r2SCAN + transition-state theory with r2SCAN vibrations predicts that OsSi (osmium silicide) [Pm-3m] (exactly stoichiometric) (remark: this method missed its lab check on diffusion in compounds; a lower path may exist; uses lower magnetic states in which it wasn't relaxed) has an activation energy for net-transport (non-tracer) diffusion of whole formula units at 300 °C of 4.71 eV, a log10 of the mass-transport (not tracer) diffusion coefficient of whole formula units in cm²/s at 100 °C of -64.0, a log10 of the mass-transport (not tracer) diffusion coefficient of whole formula units in cm²/s at 300 °C of -41.8, a log10 of the mass-transport (not tracer) diffusion coefficient of whole formula units in cm²/s at 400 °C of -35.7, a D0(formula unit), net transport, not tracer of 0.4 cm²/s and an activation volume ΔV* of the net-transport diffusion coefficient of complete formula units (not a tracer coefficient) of 1.40 atomic volumes.
PBEsol + transition-state theory with r2SCAN vibrations gives Al3Ti [I4/mmm] (0.2 at.% excess Ti, D022 structure) (remark: the same calculation in r2SCAN missed its lab check on diffusion in compounds; a lower path may exist) a local Arrhenius slope −kB ∂ln D/∂(1/T) at 300 °C for net-transport, non-tracer D of whole formula units along c of 3.51 eV, a base-10 logarithm of the formula-unit diffusion coefficient for net, non-tracer transport parallel to c, in cm²/s, at 100 °C of -49.2, a base-10 logarithm of the formula-unit diffusion coefficient for net, non-tracer transport parallel to c, in cm²/s, at 300 °C of -32.6 and a base-10 logarithm of the formula-unit diffusion coefficient for net, non-tracer transport parallel to c, in cm²/s, at 400 °C of -28.0.
RPBE + transition-state theory with r2SCAN vibrations predicts that NiAl [Pm-3m] (0.2 at.% excess Al) (remark: the same calculation in r2SCAN missed its lab check on diffusion in compounds; a lower path may exist) has an activation energy for net-transport (non-tracer) diffusion of whole formula units at 300 °C of 2.94 eV, a log10 of the mass-transport (not tracer) diffusion coefficient of whole formula units in cm²/s at 100 °C of -40.8, a log10 of the mass-transport (not tracer) diffusion coefficient of whole formula units in cm²/s at 300 °C of -26.9 and a log10 of the mass-transport (not tracer) diffusion coefficient of whole formula units in cm²/s at 400 °C of -23.1.
r2SCAN + transition-state theory with r2SCAN vibrations predicts that RuSi [Pm-3m] (stoichiometric crystal) (remark: this method missed its lab check on diffusion in compounds; a lower path may exist) has an activation energy for net-transport (non-tracer) diffusion of whole formula units at 300 °C of 3.82 eV, a log10 of the mass-transport (not tracer) diffusion coefficient of whole formula units in cm²/s at 100 °C of -50.3, a log10 of the mass-transport (not tracer) diffusion coefficient of whole formula units in cm²/s at 300 °C of -32.3, a log10 of the mass-transport (not tracer) diffusion coefficient of whole formula units in cm²/s at 400 °C of -27.3, a D0(formula unit), net transport, not tracer of 20 cm²/s and an activation volume ΔV* of the net-transport diffusion coefficient of complete formula units (not a tracer coefficient) of 1.31 atomic volumes.
PBEsol + transition-state theory with r2SCAN vibrations predicts that Ti5Si3 (titanium silicide) [P63/mcm] (off-stoichiometric, +0.2 at.% Si) (remark: the same calculation in r2SCAN missed its lab check on diffusion in compounds; a lower path may exist) has a local Arrhenius slope −kB ∂ln D/∂(1/T) at 300 °C for net-transport, non-tracer D of whole formula units along c of 3.82 eV, a base-10 logarithm of the formula-unit diffusion coefficient for net, non-tracer transport parallel to c, in cm²/s, at 100 °C of -50.0, a base-10 logarithm of the formula-unit diffusion coefficient for net, non-tracer transport parallel to c, in cm²/s, at 300 °C of -32.7 and a base-10 logarithm of the formula-unit diffusion coefficient for net, non-tracer transport parallel to c, in cm²/s, at 400 °C of -27.7.
PBEsol + transition-state theory with r2SCAN vibrations gives TiSi2 (titanium silicide) [Cmcm] (off-stoichiometric, +0.2 at.% Si) (remark: the same calculation in r2SCAN missed its lab check on diffusion in compounds; leaves out a mechanism that could be faster; a lower path may exist) a local Arrhenius slope −kB ∂ln D/∂(1/T) at 300 °C for net-transport, non-tracer D of whole formula units along c of 3.86 eV, a base-10 logarithm of the formula-unit diffusion coefficient for net, non-tracer transport parallel to c, in cm²/s, at 100 °C of -52.0, a base-10 logarithm of the formula-unit diffusion coefficient for net, non-tracer transport parallel to c, in cm²/s, at 300 °C of -33.9 and a base-10 logarithm of the formula-unit diffusion coefficient for net, non-tracer transport parallel to c, in cm²/s, at 400 °C of -28.8.
PBEsol + transition-state theory with r2SCAN vibrations predicts that PdSi (palladium silicide) [Pnma] (off-stoichiometric, +0.2 at.% Pd) (remark: the same calculation in r2SCAN missed its lab check on diffusion in compounds; a lower path may exist) has an Ea(Df.u., ∥ b, 300 °C) for net transport of whole formula units, non-tracer of 1.05 eV, a base-10 logarithm of the formula-unit diffusion coefficient for net, non-tracer transport along [010], in cm²/s, at 100 °C of -19.3, a base-10 logarithm of the formula-unit diffusion coefficient for net, non-tracer transport along [010], in cm²/s, at 300 °C of -14.2 and a base-10 logarithm of the formula-unit diffusion coefficient for net, non-tracer transport along [010], in cm²/s, at 400 °C of -12.9.
RPBE + transition-state theory with r2SCAN vibrations predicts that intermetallic Al3Ta [I4/mmm] (Ta-rich by 0.2 at.%, D0_22 phase) (remark: the same calculation in r2SCAN missed its lab check on diffusion in compounds; a lower path may exist) has a local Arrhenius slope −kB ∂ln D/∂(1/T) at 300 °C for net-transport, non-tracer D of whole formula units along c of 2.49 eV, a base-10 logarithm of the formula-unit diffusion coefficient for net, non-tracer transport parallel to c, in cm²/s, at 100 °C of -36.9, a base-10 logarithm of the formula-unit diffusion coefficient for net, non-tracer transport parallel to c, in cm²/s, at 300 °C of -25.2 and a base-10 logarithm of the formula-unit diffusion coefficient for net, non-tracer transport parallel to c, in cm²/s, at 400 °C of -21.9.
PBEsol + transition-state theory with r2SCAN vibrations predicts that intermetallic Al2Sc [Fd-3m] (off-stoichiometric, +0.2 at.% Al) (remark: the same calculation in r2SCAN missed its lab check on diffusion in compounds; a lower path may exist) has an activation energy for net-transport (non-tracer) diffusion of whole formula units at 300 °C of 2.23 eV, a log10 of the mass-transport (not tracer) diffusion coefficient of whole formula units in cm²/s at 100 °C of -32.9, a log10 of the mass-transport (not tracer) diffusion coefficient of whole formula units in cm²/s at 300 °C of -21.7 and a log10 of the mass-transport (not tracer) diffusion coefficient of whole formula units in cm²/s at 400 °C of -18.8.
r2SCAN + transition-state theory with r2SCAN vibrations gives intermetallic AuAl [P21/m] (Al excess of 0.2 at.%, monoclinic cell setting with β = 92°) (remark: this method missed its lab check on diffusion in compounds; a lower path may exist) a Arrhenius activation energy at 300 °C of the net-transport (not tracer) diffusivity of whole formula units (across (001)) of 1.96 eV, a log10 of the net-transport (not tracer) diffusivity of whole formula units in cm²/s at 100 °C (across (001)) of -25.5, a log10 of the net-transport (not tracer) diffusivity of whole formula units in cm²/s at 300 °C (across (001)) of -17.5, a log10 of the net-transport (not tracer) diffusivity of whole formula units in cm²/s at 400 °C (across (001)) of -14.9, an Arrhenius prefactor of the formula-unit net-transport diffusion coefficient perpendicular to (001) of 0.6 cm²/s and an activation volume of the net-transport (not tracer) diffusivity of whole formula units (across (001)) of 0.89 atomic volumes.
RPBE + transition-state theory with r2SCAN vibrations predicts that intermetallic Al5W [P6322] (exactly stoichiometric) (remark: the same calculation in r2SCAN missed its lab check on diffusion in compounds; a lower path may exist) has an activation energy for net-transport (non-tracer) diffusion of whole formula units in the basal plane at 300 °C of 4.48 eV, a base-10 logarithm of the in-plane (basal) formula-unit diffusion coefficient for net, non-tracer transport, in cm²/s, at 100 °C of -58.8, a base-10 logarithm of the in-plane (basal) formula-unit diffusion coefficient for net, non-tracer transport, in cm²/s, at 300 °C of -37.7 and a base-10 logarithm of the in-plane (basal) formula-unit diffusion coefficient for net, non-tracer transport, in cm²/s, at 400 °C of -31.8.
r2SCAN + transition-state theory with r2SCAN vibrations gives Al8Mo3 [C2/m] (0.2 at.% excess Al, cell with β = 101°) (remark: this method missed its lab check on diffusion in compounds; a lower path may exist; uses lower magnetic states in which it wasn't relaxed) an Ea(Df.u., ∥ b, 300 °C) for net transport of whole formula units, non-tracer of 4.12 eV, a base-10 logarithm of the formula-unit diffusion coefficient for net, non-tracer transport along [010], in cm²/s, at 100 °C of -57.3, a base-10 logarithm of the formula-unit diffusion coefficient for net, non-tracer transport along [010], in cm²/s, at 300 °C of -37.9, a base-10 logarithm of the formula-unit diffusion coefficient for net, non-tracer transport along [010], in cm²/s, at 400 °C of -32.5, a frequency factor of the diffusion coefficient for net transport of entire formula units in the b direction (not tracer diffusion) of 0.02 cm²/s and a diffusional activation volume, net transport of stoichiometric formula units rather than tracer, b direction of 0.76 atomic volumes.
RPBE + transition-state theory with r2SCAN vibrations gives Pt2Al3 [P-3m1] (0.2 at.% excess Pt) (remark: the same calculation in r2SCAN missed its lab check on diffusion in compounds; a lower path may exist) an activation energy for net-transport (non-tracer) diffusion of whole formula units in the basal plane at 300 °C of 1.83 eV, a base-10 logarithm of the in-plane (basal) formula-unit diffusion coefficient for net, non-tracer transport, in cm²/s, at 100 °C of -28.1, a base-10 logarithm of the in-plane (basal) formula-unit diffusion coefficient for net, non-tracer transport, in cm²/s, at 300 °C of -20.2 and a base-10 logarithm of the in-plane (basal) formula-unit diffusion coefficient for net, non-tracer transport, in cm²/s, at 400 °C of -17.7.
r2SCAN + transition-state theory with r2SCAN vibrations predicts that Ru2Al3 [I4/mmm] (0.2 at.% excess Al) (remark: this method missed its lab check on diffusion in compounds; uses lower magnetic states in which it wasn't relaxed; a lower path may exist) has an activation energy for net-transport (non-tracer) diffusion of whole formula units in the basal plane at 300 °C of 3.77 eV, a base-10 logarithm of the in-plane (basal) formula-unit diffusion coefficient for net, non-tracer transport, in cm²/s, at 100 °C of -52.4, a base-10 logarithm of the in-plane (basal) formula-unit diffusion coefficient for net, non-tracer transport, in cm²/s, at 300 °C of -35.2, a base-10 logarithm of the in-plane (basal) formula-unit diffusion coefficient for net, non-tracer transport, in cm²/s, at 400 °C of -30.2, a basal-plane Arrhenius prefactor of the formula-unit diffusivity for net mass transport, non-tracer of 0.009 cm²/s and a ΔV* of the net-transport diffusivity of whole formula units (not tracer), in the basal plane of 0.74 atomic volumes.
r2SCAN + transition-state theory with r2SCAN vibrations gives Mo3Al [Pm-3n] (stoichiometric crystal) (remark: this method missed its lab check on diffusion in compounds; a lower path may exist) an activation energy for net-transport (non-tracer) diffusion of whole formula units at 300 °C of 7.21 eV, a log10 of the mass-transport (not tracer) diffusion coefficient of whole formula units in cm²/s at 100 °C of -94.0, a log10 of the mass-transport (not tracer) diffusion coefficient of whole formula units in cm²/s at 300 °C of -60.1, a log10 of the mass-transport (not tracer) diffusion coefficient of whole formula units in cm²/s at 400 °C of -50.7, a D0(formula unit), net transport, not tracer of 2000 cm²/s and an activation volume ΔV* of the net-transport diffusion coefficient of complete formula units (not a tracer coefficient) of 0.93 atomic volumes.
PBEsol + transition-state theory with r2SCAN vibrations predicts that intermetallic HfAl [Cmcm] (off-stoichiometric, +0.2 at.% Al) (remark: the same calculation in r2SCAN missed its lab check on diffusion in compounds; a lower path may exist) has an Ea of the formula-unit net-transport diffusivity (not tracer) at 300 °C, ∥ a of 3.92 eV, a log10 of the mass-transport (not tracer) diffusion coefficient of whole formula units in cm²/s at 100 °C along the a axis of -55.3, a log10 of the mass-transport (not tracer) diffusion coefficient of whole formula units in cm²/s at 300 °C along the a axis of -37.1 and a log10 of the mass-transport (not tracer) diffusion coefficient of whole formula units in cm²/s at 400 °C along the a axis of -31.9.
RPBE + transition-state theory with r2SCAN vibrations gives intermetallic Al2Ca [Fd-3m] (exactly stoichiometric) (remark: the same calculation in r2SCAN missed its lab check on diffusion in compounds; a lower path may exist) an activation energy for net-transport (non-tracer) diffusion of whole formula units at 300 °C of 1.93 eV, a log10 of the mass-transport (not tracer) diffusion coefficient of whole formula units in cm²/s at 100 °C of -27.7, a log10 of the mass-transport (not tracer) diffusion coefficient of whole formula units in cm²/s at 300 °C of -18.6 and a log10 of the mass-transport (not tracer) diffusion coefficient of whole formula units in cm²/s at 400 °C of -16.0.
PBEsol + transition-state theory with r2SCAN vibrations gives Mo3Si (molybdenum silicide) [Pm-3n] (exactly stoichiometric) (remark: the same calculation in r2SCAN missed its lab check on diffusion in compounds; a lower path may exist) an activation energy for net-transport (non-tracer) diffusion of whole formula units at 300 °C of 5.47 eV, a log10 of the mass-transport (not tracer) diffusion coefficient of whole formula units in cm²/s at 100 °C of -72.6, a log10 of the mass-transport (not tracer) diffusion coefficient of whole formula units in cm²/s at 300 °C of -46.8 and a log10 of the mass-transport (not tracer) diffusion coefficient of whole formula units in cm²/s at 400 °C of -39.7.
r2SCAN + transition-state theory with r2SCAN vibrations predicts that Al3Y [P63/mmc] (0.2 at.% excess Y) (remark: this method missed its lab check on diffusion in compounds; a lower path may exist) has a local Arrhenius slope −kB ∂ln D/∂(1/T) at 300 °C for net-transport, non-tracer D of whole formula units along c of 1.79 eV, a base-10 logarithm of the formula-unit diffusion coefficient for net, non-tracer transport parallel to c, in cm²/s, at 100 °C of -26.7, a base-10 logarithm of the formula-unit diffusion coefficient for net, non-tracer transport parallel to c, in cm²/s, at 300 °C of -18.2, a base-10 logarithm of the formula-unit diffusion coefficient for net, non-tracer transport parallel to c, in cm²/s, at 400 °C of -15.9, a c-axis Arrhenius prefactor of the net-transport diffusivity of formula units, non-tracer of 0.003 cm²/s and an activation volume of the effective mass-transport diffusion coefficient of complete formula units, non-tracer, ∥ c of 0.75 atomic volumes.
RPBE + transition-state theory with r2SCAN vibrations gives HfSi2 [Cmcm] (stoichiometric crystal) (remark: the same calculation in r2SCAN missed its lab check on diffusion in compounds; a lower path may exist) an Ea of the formula-unit net-transport diffusivity (not tracer) at 300 °C, ∥ a of 3.63 eV, a log10 of the mass-transport (not tracer) diffusion coefficient of whole formula units in cm²/s at 100 °C along the a axis of -49.3, a log10 of the mass-transport (not tracer) diffusion coefficient of whole formula units in cm²/s at 300 °C along the a axis of -32.2 and a log10 of the mass-transport (not tracer) diffusion coefficient of whole formula units in cm²/s at 400 °C along the a axis of -27.5.
RPBE + transition-state theory with r2SCAN vibrations gives intermetallic ScAl [Pm-3m] (off-stoichiometric, +0.2 at.% Sc) (remark: the same calculation in r2SCAN missed its lab check on diffusion in compounds; a lower path may exist) an activation energy for net-transport (non-tracer) diffusion of whole formula units at 300 °C of 2.22 eV, a log10 of the mass-transport (not tracer) diffusion coefficient of whole formula units in cm²/s at 100 °C of -30.7, a log10 of the mass-transport (not tracer) diffusion coefficient of whole formula units in cm²/s at 300 °C of -20.1 and a log10 of the mass-transport (not tracer) diffusion coefficient of whole formula units in cm²/s at 400 °C of -17.2.
RPBE + transition-state theory with r2SCAN vibrations predicts that intermetallic PtAl [P213] (off-stoichiometric, +0.2 at.% Al) (remark: the same calculation in r2SCAN missed its lab check on diffusion in compounds; a lower path may exist) has an activation energy for net-transport (non-tracer) diffusion of whole formula units at 300 °C of 2.42 eV, a log10 of the mass-transport (not tracer) diffusion coefficient of whole formula units in cm²/s at 100 °C of -37.5, a log10 of the mass-transport (not tracer) diffusion coefficient of whole formula units in cm²/s at 300 °C of -26.1 and a log10 of the mass-transport (not tracer) diffusion coefficient of whole formula units in cm²/s at 400 °C of -22.9.
RPBE + transition-state theory with r2SCAN vibrations predicts that ZrSi (zirconium silicide) [Cmcm] (exactly stoichiometric) (remark: the same calculation in r2SCAN missed its lab check on diffusion in compounds; a lower path may exist) has a local Arrhenius slope −kB ∂ln D/∂(1/T) at 300 °C for net-transport, non-tracer D of whole formula units along c of 5.27 eV, a base-10 logarithm of the formula-unit diffusion coefficient for net, non-tracer transport parallel to c, in cm²/s, at 100 °C of -71.1, a base-10 logarithm of the formula-unit diffusion coefficient for net, non-tracer transport parallel to c, in cm²/s, at 300 °C of -46.2 and a base-10 logarithm of the formula-unit diffusion coefficient for net, non-tracer transport parallel to c, in cm²/s, at 400 °C of -39.3.
RPBE + transition-state theory with r2SCAN vibrations predicts that intermetallic Al3Ni [Pnma] (off-stoichiometric, +0.2 at.% Al) (remark: the same calculation in r2SCAN missed its lab check on diffusion in compounds; leaves out a mechanism that could be faster; a lower path may exist) has an Ea of the formula-unit net-transport diffusivity (not tracer) at 300 °C, ∥ a of 2.37 eV, a log10 of the mass-transport (not tracer) diffusion coefficient of whole formula units in cm²/s at 100 °C along the a axis of -33.3, a log10 of the mass-transport (not tracer) diffusion coefficient of whole formula units in cm²/s at 300 °C along the a axis of -22.2 and a log10 of the mass-transport (not tracer) diffusion coefficient of whole formula units in cm²/s at 400 °C along the a axis of -19.1.
r2SCAN + transition-state theory with r2SCAN vibrations gives intermetallic Al4Ca [I4/mmm] (off-stoichiometric, +0.2 at.% Ca) (remark: this method missed its lab check on diffusion in compounds; a lower path may exist) a local Arrhenius slope −kB ∂ln D/∂(1/T) at 300 °C for net-transport, non-tracer D of whole formula units along c of 2.37 eV, a base-10 logarithm of the formula-unit diffusion coefficient for net, non-tracer transport parallel to c, in cm²/s, at 100 °C of -32.6, a base-10 logarithm of the formula-unit diffusion coefficient for net, non-tracer transport parallel to c, in cm²/s, at 300 °C of -21.5, a base-10 logarithm of the formula-unit diffusion coefficient for net, non-tracer transport parallel to c, in cm²/s, at 400 °C of -18.4, a c-axis Arrhenius prefactor of the net-transport diffusivity of formula units, non-tracer of 0.2 cm²/s and an activation volume of the effective mass-transport diffusion coefficient of complete formula units, non-tracer, ∥ c of 0.83 atomic volumes.
RPBE + transition-state theory with r2SCAN vibrations predicts that intermetallic Al3Zr [I4/mmm] (stoichiometric, D0_23 structure) (remark: the same calculation in r2SCAN missed its lab check on diffusion in compounds; may not be converged with the cell's size; a lower path may exist) has a local Arrhenius slope −kB ∂ln D/∂(1/T) at 300 °C for net-transport, non-tracer D of whole formula units along c of 4.88 eV, a base-10 logarithm of the formula-unit diffusion coefficient for net, non-tracer transport parallel to c, in cm²/s, at 100 °C of -64.7, a base-10 logarithm of the formula-unit diffusion coefficient for net, non-tracer transport parallel to c, in cm²/s, at 300 °C of -41.7 and a base-10 logarithm of the formula-unit diffusion coefficient for net, non-tracer transport parallel to c, in cm²/s, at 400 °C of -35.3.
PBEsol + transition-state theory with r2SCAN vibrations predicts that intermetallic Ni2Al3 [P-3m1] (off-stoichiometric, +0.2 at.% Ni) (remark: the same calculation in r2SCAN missed its lab check on diffusion in compounds; leaves out a mechanism that could be faster; a lower path may exist) has an activation energy for net-transport (non-tracer) diffusion of whole formula units in the basal plane at 300 °C of 3.18 eV, a base-10 logarithm of the in-plane (basal) formula-unit diffusion coefficient for net, non-tracer transport, in cm²/s, at 100 °C of -45.1, a base-10 logarithm of the in-plane (basal) formula-unit diffusion coefficient for net, non-tracer transport, in cm²/s, at 300 °C of -30.1 and a base-10 logarithm of the in-plane (basal) formula-unit diffusion coefficient for net, non-tracer transport, in cm²/s, at 400 °C of -26.0.
RPBE + transition-state theory with r2SCAN vibrations predicts that Mo5Si3 [I4/mcm] (stoichiometric crystal) (remark: the same calculation in r2SCAN missed its lab check on diffusion in compounds; a lower path may exist) has an activation energy for net-transport (non-tracer) diffusion of whole formula units in the basal plane at 300 °C of 5.23 eV, a base-10 logarithm of the in-plane (basal) formula-unit diffusion coefficient for net, non-tracer transport, in cm²/s, at 100 °C of -69.6, a base-10 logarithm of the in-plane (basal) formula-unit diffusion coefficient for net, non-tracer transport, in cm²/s, at 300 °C of -44.8 and a base-10 logarithm of the in-plane (basal) formula-unit diffusion coefficient for net, non-tracer transport, in cm²/s, at 400 °C of -38.0.
RPBE + transition-state theory with r2SCAN vibrations gives CaSi [Cmcm] (stoichiometric crystal) (remark: the same calculation in r2SCAN missed its lab check on diffusion in compounds; a lower path may exist) a local Arrhenius slope −kB ∂ln D/∂(1/T) at 300 °C for net-transport, non-tracer D of whole formula units along c of 2.37 eV, a base-10 logarithm of the formula-unit diffusion coefficient for net, non-tracer transport parallel to c, in cm²/s, at 100 °C of -32.5, a base-10 logarithm of the formula-unit diffusion coefficient for net, non-tracer transport parallel to c, in cm²/s, at 300 °C of -21.4 and a base-10 logarithm of the formula-unit diffusion coefficient for net, non-tracer transport parallel to c, in cm²/s, at 400 °C of -18.3.
PBEsol + transition-state theory with r2SCAN vibrations gives intermetallic Al3V [I4/mmm] (stoichiometric compound, Al3Ti-type (D0_22) structure) (remark: the same calculation in r2SCAN missed its lab check on diffusion in compounds; a lower path may exist) a local Arrhenius slope −kB ∂ln D/∂(1/T) at 300 °C for net-transport, non-tracer D of whole formula units along c of 4.08 eV, a base-10 logarithm of the formula-unit diffusion coefficient for net, non-tracer transport parallel to c, in cm²/s, at 100 °C of -54.0, a base-10 logarithm of the formula-unit diffusion coefficient for net, non-tracer transport parallel to c, in cm²/s, at 300 °C of -34.8 and a base-10 logarithm of the formula-unit diffusion coefficient for net, non-tracer transport parallel to c, in cm²/s, at 400 °C of -29.4.
PBEsol + transition-state theory with r2SCAN vibrations predicts that intermetallic ZrAl [Cmcm] (off-stoichiometric, +0.2 at.% Al) (remark: the same calculation in r2SCAN missed its lab check on diffusion in compounds; a lower path may exist) has an Ea of the formula-unit net-transport diffusivity (not tracer) at 300 °C, ∥ a of 3.78 eV, a log10 of the mass-transport (not tracer) diffusion coefficient of whole formula units in cm²/s at 100 °C along the a axis of -53.3, a log10 of the mass-transport (not tracer) diffusion coefficient of whole formula units in cm²/s at 300 °C along the a axis of -35.6 and a log10 of the mass-transport (not tracer) diffusion coefficient of whole formula units in cm²/s at 400 °C along the a axis of -30.6.
r2SCAN + transition-state theory with r2SCAN vibrations predicts that Ru2Si [Pnma] (stoichiometric crystal) (remark: this method missed its lab check on diffusion in compounds; a lower path may exist) has a local Arrhenius slope −kB ∂ln D/∂(1/T) at 300 °C for net-transport, non-tracer D of whole formula units along c of 3.76 eV, a base-10 logarithm of the formula-unit diffusion coefficient for net, non-tracer transport parallel to c, in cm²/s, at 100 °C of -50.5, a base-10 logarithm of the formula-unit diffusion coefficient for net, non-tracer transport parallel to c, in cm²/s, at 300 °C of -32.8, a base-10 logarithm of the formula-unit diffusion coefficient for net, non-tracer transport parallel to c, in cm²/s, at 400 °C of -27.8, a c-axis Arrhenius prefactor of the net-transport diffusivity of formula units, non-tracer of 2 cm²/s and an activation volume of the effective mass-transport diffusion coefficient of complete formula units, non-tracer, ∥ c of 0.90 atomic volumes.